Si: the Si(001) surface with 1 C, 1 Ge and 1 H added, structure 6f394e
functional: PBEsol
energy from the start: -0.15 eV